Calculated properties

Calculations on a single Ag atom adsorbed on TiN(111) with a monolayer of NH in the positions the next N layer would occupy (prior to any reaction with the substrate) with RPBE (remark: the same calculation in r2SCAN+rVV10 missed its lab check; an idealized termination) yield a binding energy against the free atom (positive if bound) of 0.33 eV.

Calculations on an extra Rh atom in amorphous Ta36Si14N50 (relaxed from the largest voids, mean over sites) with RPBE on r²SCAN geometries (remark: not checked against measurements; a learned potential made the glass; the glass settled further at some sites) yield a solution energy (against bulk Rh) of -0.03 eV.

Calculations on the gas-phase dissociation ZnEt2 → ZnEt + C2H5 with B2GP-PLYP-D3(BJ)//ωB97X-D3(BJ) (remark: not checked against measurements) yield a bond dissociation energy at 0 K of 2.73 eV.

With r²SCAN-D4//ωB97X-D3(BJ), we obtain for the polar dissociation of an isolated ScCl2Br molecule to ScClBr⁺ and Cl⁻ by electron impact (remark: not checked against measurements) a thermochemical threshold energy at 0 K of 8.60 eV.

Calculations on defect complex of an oxygen vacancy and an added nitrogen atom near the a-Al2O3/a-InGaZnO4 heterointerface (in the amorphous InGaZnO4, 1.5 Å away from interface 1) with TASK (remark: one site in one model; the glass itself may hold the carrier; the same calculation in HSE06 missed its lab check) yield a transition level above valence band of amorphous InGaZnO4 (+2/+1) of 0.87 eV.

Calculations on interstitial H in amorphous In-Ga-Zn oxide (In:Ga:Zn = 2:1:2) (charge +1, as a hydroxyl whose O is bonded to Zn at 2.07 Å, In at 2.27 Å, In at 2.37 Å, with the next O 2.46 Å from H) with r²SCAN (remark: a learned potential made the glass; this method's wavenumbers just missed their lab check) yield a harmonic O-H stretch wavenumber of 3684 cm-1, a O-H bond length of 0.970 Å and a Bader charge of H of 0.57 e.

With r²SCAN, we obtain for interstitial hydrogen (H_i) in monoclinic HfO2 (μ_tot(q = +1) = 0 μB, μ_tot(q = 0) = 1 μB, q = 0 in a metastable atomic configuration) (remark: one charge is never the lowest (negative U); one charge would lose its carrier to a band; such energies were too low in their lab check) a vertical photoionization energy (electron release from charge 0) of 0.76 eV.

Calculations on the surface reaction SiI3N(C(CH3)(NCH(CH3)2))(CH(CH3)2)(ads) → SiI2N(C(CH3)(NCH(CH3)2))(CH(CH3)2)(ads) + I(ads) on CoSi(100) with Co/Si termination with r²SCAN+rVV10//rev-vdW-DF2 (remark: not checked against measurements; an adsorbate has partly split; a lower, chelated state may have been missed; the slab's lower magnetic state isn't used) yield a reaction energy (each species adsorbed separately) of -1.13 eV.

Calculations on pseudomorphic Pd on Au(110) (2 monolayers) with r²SCAN+rVV10 yield a work function of 4.96 eV, a shortest distance from the first layer to substrate Au of 2.86 Å, a Bader charge per atom of the first layer of 0.03 e, a magnitude of the top layer's Hirshfeld spin moment per atom of 0.00 μB and a top layer's d-band centre relative to the Fermi level of -1.48 eV.

With optB88-vdW//rev-vdW-DF2, we obtain for the dissociation of adsorbed IrF6 into adsorbed IrF5 and F on the Al/Ir-terminated IrAl(110) surface (remark: the same calculation in rev-vdW-DF2 missed its lab check; the surface itself rearranges; it probably has a faster way to split) an activation barrier from the adsorbed reactant of 0.03 eV and an energy of the transition state relative to the gas-phase reactant of -4.67 eV.

With transition-state theory on r²SCAN+rVV10, we obtain for the reaction Ru(tmm)(CO)3 → C7H5O3Ru* + H* (by C-H scission; Ru(tmm)(CO)3 = tricarbonyl(trimethylenemethane)ruthenium) at a full inhibitor layer of acetylacetone (enol) (bound by Hacac → C5H7O2* + ½ H2; 2.5 per nm²), less one molecule per cell, on clean (0001) facet of Ru (in-plane cell area 1.57 nm², pressure of the gas 10 Pa) (remark: not checked against measurements; from a constrained structure, not a true saddle; the rate leaves out the wait in a deeper state, so may be far too fast; the top may be a constrained point on the way into the layer; with estimated vibrations) a Arrhenius activation energy of the reaction from the adsorbed state (250 °C) of 0.03 eV, a log10 of the prefactor of the reaction from the adsorbed state in s⁻¹ (250 °C) of 12.8, a log10 of the rate constant of the reaction from the adsorbed state in s⁻¹ (250 °C) of 12.6, a log10 of the reverse rate constant in s⁻¹ (250 °C) of -7.7 and a log10 of the reaction probability per collision (250 °C) of 0.0.

Calculations on thermal atomic layer deposition of NiAl on the Al/Ni-terminated NiAl(110) surface with Ni(PF3)4 followed by Al(N(CH3)2)3 and finally H2 (doses: 10 Pa for 2 s then 100 Pa for 10 s then 100 Pa for 10 s, with 5 s purges) with a mean-field microkinetic model on rev-vdW-DF2 (worse than guessing on published processes) (remark: this model missed its lab check; the cycles deposit an excess of the co-reactant's metal) yield a net Al growth per cycle (400 °C) of 160 atoms/nm² and a net Ni growth per cycle (400 °C) of 0.00 atoms/nm².

With transition-state theory with Eckart tunneling on ωB97M-V//ωB97X-D3(BJ), we obtain for the gas-phase reaction between SiBr4 and SiCl3 yielding SiBr3 and SiBrCl3 by abstraction a log10 of the reaction probability per collision (100 °C, high-pressure limit) of -9.6, a log10 of the reaction probability per collision (200 °C, high-pressure limit) of -8.7, a log10 of the reaction probability per collision (300 °C, high-pressure limit) of -8.0 and a log10 of the reaction probability per collision (400 °C, high-pressure limit) of -7.6.

With HSE06 ΔSCF on r²SCAN geometries, we obtain for an In atom (neighbours O at 2.08, 2.12, 2.22 and 2.55 Å; H at 1.73 Å; nearest metal Zn at 3.09 Å; 1.73 Å from the defect) at an O vacancy holding two H (charge 0; as two H on metals; the missing O was bonded to 1 In, 1 Ga and 1 Zn; nearest metals Zn at 2.1 Å, In at 2.1 Å, Zn at 2.7 Å, Ga at 3.0 Å and Ga at 3.1 Å) in InGaZnO4 quenched into the amorphous state at 3 K ps⁻¹ (remark: not checked against measurements; a learned potential made the glass) a core-level In 3d binding-energy shift (relative to its element's mean in the defect-free film) of 0.01 eV.

Calculations on an O atom (bonded to 4 In; 3.19 Å from the defect) at interstitial H (charge -1; as a hydroxyl; nearest metals In at 2.6 Å, Zn at 2.6 Å, In at 2.6 Å, Zn at 2.7 Å and In at 2.9 Å) in amorphous In-Zn oxide (In:Zn = 1:1) with HSE06 on r²SCAN geometries (remark: such values missed their lab check; a learned potential made the glass; it may ionize in a larger cell; metals trap two of the electrons, and in HSE06 such forms are almost never as stable as charge +1) yield a quadrupole coupling C_Q of ¹⁷O of -2.81 MHz.

With HSE06, we obtain for wurtzite AlN with Mg on 12.5% of the cation sites and Sn on 12.5% of the cation sites (stress-free, one quasi-random Al36Mg6Sn6N48 cell, single domain) (remark: the same calculation in r2SCAN+rVV10 missed its lab check) a piezoelectric constant d33 of 7.0 pm/V, a piezoelectric constant d31 of -2.8 pm/V, a piezoelectric constant d15 of -3.4 pm/V and a piezoelectric constant d33,f of a clamped film (along c) of 5.09 pm/V.

With LDA, we obtain for wurtzite ZnO with Na on 16.7% of the cation sites and Ga on 16.7% of the cation sites (stress-free, one quasi-random Zn32Na8Ga8O48 cell) (remark: the same calculation in r2SCAN+rVV10 missed its lab check; the gap is narrow, which makes responses unsure) an optical permittivity perpendicular to c of 4.88 and an optical permittivity along c of 4.95.

Calculations on an In atom (bonded to 4 O; to 5 O without the defect; 3.24 Å from the defect) at an O vacancy (charge +2; the missing O was bonded to 3 In; nearest metals In at 2.3 Å, In at 2.5 Å, In at 3.0 Å, In at 3.2 Å and In at 3.3 Å) in amorphous indium gallium zinc oxide with an atomic ratio of In:Ga:Zn = 5:1:6 with HSE06 on r²SCAN geometries (remark: such values missed their lab check, which had only other elements; a learned potential made the glass; includes a lasting rearrangement of the glass) yield a quadrupole coupling C_Q of ¹¹⁵In of -189 MHz.

With scalar-relativistic r²SCAN, we obtain for an isolated system of one neutral rubidium atom and one neutral indium atom (different orbitals for different spins, lowest state found) a net number of unpaired spins (1.3 Å apart) of 2, a net number of unpaired spins (1.4 Å apart) of 2, a net number of unpaired spins (1.5 Å apart) of 2, a net number of unpaired spins (1.6 Å apart) of 2, a net number of unpaired spins (1.8 Å apart) of 2 and a net number of unpaired spins (2 Å apart) of 2.

Calculations on the reaction between adsorbed CpTiCl3 and adsorbed AlH2 to form adsorbed CpTiCl2 and AlH2Cl on γ-TiAl(110) with Al termination with optB88-vdW//rev-vdW-DF2 (remark: this method puts whole depositions too far uphill; a bond is so stretched that an adsorbate may be little more than its pieces) yield a reaction energy (each species adsorbed separately) of -1.20 eV.

With LAK on r²SCAN geometries, we obtain for an In atom (bonded to 6 O at 2.05 to 2.25 Å) in amorphous In2O3 (quenched sample no. 4, free of defects) (remark: such values missed their lab check, which had only other elements; a learned potential made the glass; the sign means little, as η is near 1) a quadrupole coupling C_Q of ¹¹⁵In of 166 MHz.

With harmonic transition-state theory on r²SCAN+rVV10//rev-vdW-DF2, we obtain for the reaction Ni(Me-amd)2* + H* → Ni(Me-amd)* + HMe-amd* on Ni-terminated δ-Ni2Si(100) (axes b < a < c) (HMe-amd: N,N'-dimethylacetamidine, Me-amd: N,N'-dimethylacetamidinate) (remark: the same calculation in rev-vdW-DF2 missed its lab check on barriers; the saddle is only one stage's, and another may be higher; the barrier may be far too high, as the path may not begin at the reactant's lowest pose; DFT didn't follow the whole path) a log10 of the forward rate constant in s⁻¹ (200 °C, per site at unit coverages) of 4.0, a log10 of the forward rate constant in s⁻¹ (300 °C, per site at unit coverages) of 5.6, a log10 of the forward rate constant in s⁻¹ (400 °C, per site at unit coverages) of 6.8 and a log10 of the backward rate constant in s⁻¹ (300 °C, per site at unit coverages) of 2.6.

Calculations on polar o-phase HfO2 (Pca2_1) doped with Y on 6.25% of cation sites, with 1.56% of the O sites vacant for charge compensation and a further 3.12% vacant uncompensated (zero stress, one Hf30Y2O61 special quasirandom structure (SQS)) with r²SCAN+rVV10 (remark: not checked against measurements; an electronic state is unsure) yield a lattice constant a of 5.238 Å, a lattice constant b of 5.036 Å and a lattice constant c of 5.056 Å.

With r²SCAN+rVV10, we obtain for the reaction toluidine → C7H8N* + H* (by N-H scission, opening one of the surface's Si-O bonds; toluidine = p-toluidine) on SiOCH model surface of methylated a-SiO2 (2.8 Si-CH3/nm², 1.4 OH/nm²) (in-plane cell area 1.45 nm²) (remark: one patch of a glass that a learned potential made; the slab may have a lower form) a length of the new H-O bond in the product of 0.99 Å and a length of the new N-Si bond in the product of 1.74 Å.